Computed values

| Compound | Symmetry | Theory | Remark | Highest-frequency Γ mode without LO–TO splitting [cm-1] |
|---|---|---|---|---|
| CsNa2AgO2 | I4/mmm | MACE-MPA-0 (machine-learned potential) | without LO-TO splitting | 479 |